We ran DFT-HSE06 on the H–S complex (H_{i}–S_{O}) in monoclinic hafnium oxide (P21/c) (at the O site with 3 Hf neighbors (average distance 2.08 Å), spin moment 1 μB in the +2 charge state and 0 μB in the +1 charge state) (remark: it has rearranged away from the named sites; one charge is never the lowest (negative U)) and found that its mass-weighted displacement ΔQ between charge states +2 and +1 is 2.94 amu^½ Å and its ΔR_max between charge states +2 and +1 is 0.28 angstrom.
When Na at the Al position in alpha-alumina (total magnetic moment 1 μB for q = -1 and 0 μB for q = -2) is calculated with DFT-HSE06, the mass-weighted displacement ΔQ between charge states -1 and -2 is 1.48 amu^½ Å and the ΔR_max between charge states -1 and -2 is 0.12 angstrom.
When Fe at the Y position in cubic yttrium oxide (at the Y site with 6 O neighbors (average distance 2.28 Å), spin moment 4 μB in the +1 charge state and 5 μB in the 0 charge state) is calculated with DFT-r2SCAN, the mass-weighted displacement ΔQ between charge states +1 and 0 is 2.46 amu^½ Å and the ΔR_max between charge states +1 and 0 is 0.21 angstrom.
When the O–Pt complex (O_{i}–Pt_{Si}) in diamond cubic silicon (total magnetic moment 1 μB for q = +1 and 0 μB for q = 0) is calculated with HISS, the mass-weighted displacement ΔQ between charge states +1 and 0 is 1.74 amu^½ Å and the ΔR_max between charge states +1 and 0 is 0.10 angstrom.
When the H–C complex (H_{i}–C_{Si}) in zinc-blende SiGe (ordered alloy, total magnetic moment 0 μB for q = +1 and 1 μB for q = 0) is calculated with DFT-r2SCAN (remark: the same atoms are lower as another defect; one charge would lose its carrier to a band), the mass-weighted displacement ΔQ between charge states +1 and 0 is 1.49 amu^½ Å and the ΔR_max between charge states +1 and 0 is 0.12 angstrom.
We ran DFT-HSE06 on carbon at an interstitial site near the interface of nitrided SiO2 with the polar basal faces of 4H-SiC (5.6 Å into the amorphous SiO2 from interface 2, the C face, (000-1), of 4H-SiC against nitrided SiO2, bonded to 2 O + 1 Si at charge +2, bonded to 1 O + 2 Si at charge -2) (remark: one site in one model; includes a wider rearrangement of the stack; not converged with the cell's size; this method missed its lab check; includes rebonding) and found that its mass-weighted displacement ΔQ between charge states +2 and 0 is 16.4 amu^½ Å.
When the O–P complex (O_{i}–P_{Si}) in β-silicon nitride (total magnetization (μB): 0 for q = +1, 1 for q = 0, metastable minimum for q = +1) is calculated with HISS (remark: it has rearranged away from the named sites; the pair isn't bound at some charges), the mass-weighted displacement ΔQ between charge states +1 and 0 is 4.05 amu^½ Å and the ΔR_max between charge states +1 and 0 is 0.75 angstrom.
We ran DFT-HSE06 on O interstitial near the o-HfO2(100)/a-SiO2 interface (on the a-SiO2 side, 4.8 Å from interface 1, bonds to Si: 2 at charge 0, 2 at charge -2) (remark: one site in one model; the defect moves or rebonds away from this site; its depth differs with its charge; this method missed its lab check; includes rebonding) and found that its mass-weighted displacement ΔQ between charge states 0 and -2 is 25.9 amu^½ Å.
When the Sn–Al complex (Sn_{Si}–Al_{Si}) in quartz (silica) (P3221) (total magnetic moment 0 μB for q = -1 and 1 μB for q = -2) is calculated with DFT-r2SCAN (remark: the same atoms are lower as another defect; the pair isn't bound at some charges), the mass-weighted displacement ΔQ between charge states -1 and -2 is 5.58 amu^½ Å and the ΔR_max between charge states -1 and -2 is 0.45 angstrom.
We ran DFT-r2SCAN on N on O's site next to a vacancy of Zn in InGaZnO4 (P2/m) (with its cations ordered, on the O site with 2 Ga + 2 Zn neighbours at a mean 1.99 Å, net spin 2 μB at charge +1 and 1 μB at charge 0) (remark: one charge is never the lowest (negative U)) and found that its mass-weighted displacement ΔQ between charge states +1 and 0 is 3.13 amu^½ Å and its ΔR_max between charge states +1 and 0 is 0.19 angstrom.
We ran DFT-HSE06 on Cr at the Ti position in rutile (titanium dioxide) (total magnetic moment 1 μB for q = +1 and 2 μB for q = 0) (remark: depends on the cell's size) and found that its mass-weighted displacement ΔQ between charge states +1 and 0 is 3.55 amu^½ Å and its ΔR_max between charge states +1 and 0 is 0.13 angstrom.
When W on Al's site in wurtzite AlN (P63mc) (net spin 4 μB at charge -1 and 5 μB at charge -2) is calculated with HISS, the mass-weighted displacement ΔQ between charge states -1 and -2 is 4.69 amu^½ Å and the ΔR_max between charge states -1 and -2 is 0.31 angstrom.
We ran DD-r2SCAN on a Si self-interstitial in beta-silicon carbide (total magnetic moment 1 μB for q = +1 and 0 μB for q = 0) (remark: one charge is never the lowest (negative U)) and found that its mass-weighted displacement ΔQ between charge states +1 and 0 is 0.71 amu^½ Å and its ΔR_max between charge states +1 and 0 is 0.05 angstrom.